At the r²SCAN+rVV10 level, the reaction O-Ru(C5H5)(CO)2* + H2O → O-Ru(OH)(CO)2* + CpH (co-reactant's ligand exchange; following O-H* + RuCpEt(CO)2 → O-Ru(C5H5)(CO)2* + C2H6; the grafted Ru is bonded to one O of the surface) on hydroxylated α-cristobalite SiO2(101) with 4.9 single silanols per nm² (surface cell area 1.63 nm²) (remark: this method missed its lab check on barriers; the path ends above the lowest product, and the step's own rise may be far lower) shows a ΔE‡_overall, largest rise from any state to a subsequent one, desorption step included of 3.13 eV.

According to rev-vdW-DF2//r²SCAN+rVV10, the ligand transfer F* + Al(CH3)3 → CH3* + AlF(CH3)2, which hands CH3 to a top Ga atom (originally bonded to 3 F and 2 O) on (010) surface of fluorinated β-Ga2O3, 11.6 F atoms/nm² (surface unit cell of 1.37 nm²) (remark: r2SCAN+rVV10 missed its lab check on barriers; a bond has opened before the start, over an unknown barrier; a more strongly bound state lies off this path; the saddle may be that of another motion; the surface is metastable, as it has a lower form) has a max_(i<j) (E_j − E_i) along the reaction path, including desorption of 1.26 eV.

At the rev-vdW-DF2 level, outward B diffusion at stepped Rh(211) (areal density 1.4 B atoms/nm², from the strongest binding site no more than 2.15 Å below the surface to the strongest one on it) (remark: not checked against measurements) shows an overall activation energy (no ZPE) of 0.55 eV, a barrier zero-point correction ΔZPE of -0.04 eV and a preexponential factor A at 300 °C of 1.2e+13 s⁻¹.

According to HSE06-D3(BJ)//r²SCAN+rVV10, the ligand transfer F* + Zn(CH3)2 → CH3* + ZnF(CH3), which hands CH3 to a top Hf atom (originally bonded to 5 F and 3 O) on fluorinated m-HfO2(-111) with 18.3 F/nm² (surface unit cell of 1.31 nm²) (remark: r2SCAN+rVV10 missed its lab check on barriers; a lower path may exist; a more strongly bound state lies off this path; the starting site has a lower form; the surface is metastable, as it has a lower form) has a max_(i<j) (E_j − E_i) along the reaction path, including desorption of 1.84 eV.

At the HSE06-D3(BJ)//r²SCAN+rVV10 level, the ligand transfer F* + In(CH3)3 → CH3* + InF(CH3)2, which hands CH3 to a top Li atom (originally bonded to 5 F) on LiF(100) (1.18 nm² cell) (remark: r2SCAN+rVV10 missed its lab check on barriers; a higher saddle may lie on the way; no saddle was found; the ligand ends on another atom) shows a max_(i<j) (E_j − E_i) along the reaction path, including desorption of 3.23 eV.

According to RPBE//r²SCAN+rVV10, the reaction O-H* + Sn(hmds)2 → O-Sn(hmds)* + SiMe3(NHSiMe3) (first ligand exchange; hmds = bis(trimethylsilyl)amido) on hydroxylated rutile SnO2 (110) surface with terminal and bridging OH densities of 4.7 and 4.7 nm⁻² respectively (surface cell area 1.29 nm²) (remark: r2SCAN+rVV10 missed its lab check on barriers; other bonds change too; sensitive to the slab's thickness; the path ends above the lowest product, and the step's own rise may be far lower) has a ΔE‡_overall, largest rise from any state to a subsequent one, desorption step included of 2.01 eV.